At the r2SCAN ΔSCF on r2SCAN+rVV10 geometries level, a surface Al atom (bonded to 3 O, and to C of the adsorbate; 0.3 Å above the adsorbate-free surface's top heavy atom) beside the adsorbed product of the step CCTBA → CO* + C11H10Co2O5* (CCTBA dissociates at its Co-C bond) on clean (0001) face of Al2O3 in the alpha phase (θ = 0.73 nm⁻²) (remark: its lab check passed, but had no case like this; the product may have lower forms) shows an Al 2p3/2 relative binding energy (substrate line set to zero) of -0.03 eV, an Al 2p3/2 CLS in the initial-state approximation, relative to the substrate peak of -0.35 eV and a screening component of the substrate-referenced aluminum 2p3/2 binding-energy shift of 0.32 eV.
At the PBEsol ΔSCF on r2SCAN+rVV10 geometries level, an Al atom (bonded to 3 C, and to N of the surface) of intact adsorbed AlMe3 on AlN(10-10) with one NH2 on each surface Al atom and one H on each surface N atom (θ = 1.08 nm⁻²) (remark: its lab check passed, but had no case like this) shows an Al 2p3/2 relative binding energy (substrate line set to zero) of -1.05 eV.